According to CAM-B3LYP, an yttrium-for-hafnium substitution (Y_Hf) in tetragonal perovskite HfSrO3 (1/6 substitution) has a total magnetization of the cell of 1 μB. According to DFT (r2SCAN), a neutral Be vacancy (next to 3 S and 1 Se) in Be2Zn3S3Se2 (R3m) (40-atom cell) (remark: doubtful: the moment doesn't fit the electron count, so bands are partly filled on this k-mesh) has a total magnetization of the cell of 1.556 μB and a largest on-site spin moment of 0.259 μB. According to mBEEF, a cadmium-for-manganese substitution (Cd_Mn) (next to 4 Co and 4 Mn) in AlCoMn2 (F-43m) (1/16 substitution) (remark: doubtful: the run may have ended in a false, metastable or unconverged electronic or spin state) has a total magnetization of the cell of 59 μB and a largest on-site spin moment of 3.601 μB. At the DFT-PBEsol level, a neutral germanium-on-lithium antisite defect (Ge_Li) in CoZrLiGe (F-43m) (32-atom supercell) (remark: doubtful) shows a total magnetization of the cell of 0.302 μB and a largest on-site spin moment of 0.040 μB.